crystal & symmetry & system & functional & result \\
\hline
calcium titanium oxide (Ca$_2$TiO$_4$) & Fddd & neutral titanium-on-calcium antisite ($\mathrm{Ti_{Ca}}$), cell size N$_{atoms}$ = 28 & HSE06 & mean outward NN displacement Δr around the defect -0.103 Å; largest atomic shift in the host crystal 0.128 Å \\
Ti2NbSi2 & P4/mbm & neutral Nb vacancy, 30-atom cell & r2SCAN & near-Fermi-level density of states (DOS, window half-width ≈ 0.4 eV) 0.569 states/eV per atom \\